La3InO6 (Cmc21), substitutional zirconium impurity at the lanthanum site (Zr_La), site 8b at 0.2 0.39 0.04, in the growth that favours it most
functional: r²SCAN with HSE06 band edges
remark: further charges may be stable
formation energy with Fermi level at valence band top (charge +1): -1.70 eV
formation energy with Fermi level at valence band top (charge -1): 5.41 eV

sodium gallate (NaGaO2) (Pna21), substitutional ytterbium impurity at the sodium site (Yb_Na), in the growth that favours it most
functional: r²SCAN with HSE06 band edges
remark: further charges may be stable
formation energy with Fermi level at valence band top (charge +2): -5.33 eV
formation energy with Fermi level at valence band top (charge +1): -2.84 eV